Within PBE+D3, Ga12SbTe8Se3 (space group Cm) (closely spaced dopants) (remark: doubtful: it includes the strain energy of another functional's geometry) is found to have a pair binding energy (negative = bound) of -0.065 eV.

Within MACE-MPA-0 (machine-learned potential), S substituting for O in Zr3O (space group P6322) (1 in 6) is found to have a substitutional energy of 3.25 eV.

A (100)-oriented film of LiAl3 (thickness ~10 Å, Pb replacing the outermost Al atoms) was studied in PW91, where its work function φ equals 3.77 eV.

Within PBE+D3(BJ), a nanosheet of NbWSe4 (space group C2/m) (thickness of 2 layers) is found to have a near-Fermi-level density of states (DOS, window half-width ≈ 0.2 eV) of 0.548 states/eV per atom.

InGa2AlO6 (space group Cm) was studied in LAK (remark: doubtful: it includes the strain energy of another functional's geometry), where its formation enthalpy equals -2.41 eV atom⁻¹.

a (001)-oriented V3Si4As2 surface (space group C222) (thickness t = 12.9 Å) was studied in GGA-PBEsol, where its near-Fermi-level density of states (DOS, window half-width ≈ 0.2 eV) equals 0.592 states/eV per atom.

The (100) surface of HfO2 (space group Pca21) (7.9 Å film) was studied in LDA (remark: doubtful: the cells may differ in a second way, such as a distortion that only some of them made, so their differences needn't come from the stated change), where its calculated bandgap equals 3.84 eV. Measurements on bulk HfO2 (amorphous) find a band gap of 5.7 eV (electron energy loss spectroscopy).

a (11-20)-oriented ordered AlAs0.5Sb0.5 surface (space group R3m) (thickness t = 8.4 Å) was studied in GGA-PBEsol, where its ionisation energy equals 5.09 eV.

A neutral silicon-on-copper antisite (Si_Cu) in stannite Cu2CoSiS4 (32-site supercell, all Δμ = 0 relative to the elemental phases) was studied in TPSS (remark: not the ground state; doubtful: it includes the strain energy of another functional's geometry), where its E_form equals 1.56 eV.

a (11-20)-oriented CdHgZnS3 surface (space group P3m1) (thickness t = 4.1 Å) was studied in LDA, where its ionisation energy equals 6.07 eV.

Within HSE06@PBE, a sheet of 3R-MoSe2 (space group R3m) (2 layers) (remark: doubtful) is found to have a CBM depth below vacuum of 3.61 eV.

Aluminum-site gallium (Ga_Al) (site 5 of 5) in ordered W0.5Mo0.5Al5 (space group P312) (1 in every 30 substituted) was studied in SevenNet-0 (machine-learned potential), where its substitutional energy equals 0.22 eV.